Simulation summary

## FeLu6Sb2 (P-62m)
DFT (PBE) results
ρ: 9.91 g/cm^3
signed distance to the hull of all other phases (positive above): -39 meV atom⁻¹
crystal binding energy relative to isolated atoms: 4.46 eV/atom
density of states at the Fermi level: 0.75 per eV per atom

## FeKSe2 (I-42d)
r2SCAN+rVV10 results
net magnetization: 0.00 μ_B/atom

## AlLiCs2Sb2 (Ibam)
DFT (PBE) results
theoretical electronic band gap: 1.11 eV

## Al3Na3P4 (P-43m)
r2SCANh results
net magnetization: 0.00 μ_B/atom